post-perovskite CaPtO3
functional: r2SCAN with spin–orbit coupling
S_undoped(900 K): -385 μV/K

magnesium mercury tin arsenide (MgHgSn2As4) (I-4)
functional: r2SCAN with spin–orbit coupling
remark: The undoped crystal's own electrons and holes change the coefficient by 10 μV/K or more up to 10¹⁸ per cm³ at 300 K, up to 10¹⁹ at 600 K and up to 10²⁰ at 900 K, and the second set's often at heavier doping and lower temperature too. Those values, of which some even have their sign reversed, hang on the gap, and on giving electrons and holes the same relaxation time. r2SCAN usually makes a gap too narrow. HSE06 gives these bands a gap of 0.41 eV
S_undoped(300 K): -148 μV/K
S_undoped(600 K): -97 μV/K
S_undoped(900 K): -77 μV/K